Computed values

When a rhenium-for-aluminum substitution in vanadium aluminum carbide (space group P63/mmc, no. 194) is calculated with r2SCAN meta-GGA (remark: not checked against measurements), the Re impurity formation energy, referenced to bulk Re and bulk Al is 0.96 eV. When Au on Al's site in NbAl3 (space group I4/mmm) (the lowest of the inequivalent sites, rich limits set by the pure elements or spontaneous vacancies, ignoring other compounds) is calculated with RPBE on r²SCAN geometries (remark: not checked against measurements), the solution energy of Au under Nb-rich conditions, relative to bulk Au is -0.33 eV and the solution energy of Au under Al-rich conditions, relative to bulk Au is 0.23 eV.